First-principles data

PET-MAD-S 1.6 (machine-learned potential) predicts that Mg4P2ClI in No. 166 has a formation energy of -1.08 eV/atom.

DFT-HSE06 gives AgRh7 in No. 225 (-1.2% equibiaxial strain in (001)) a density of states within about 0.2 eV of the Fermi level of 0.879 states/eV per atom, an energy relative to the unstrained cell of 4.390 meV/atom and a mean in-plane stress, positive in tension of -4.496 GPa.

DFT-PBEsol gives SnCa3F2 in No. 63 (at 2 GPa) a volume of 21.5 Å³/atom.

DFT-PBEsol gives Zn4RhIrMg2 in No. 38 (remark: without LO-TO splitting) a highest zone-center phonon frequency of 274 cm-1.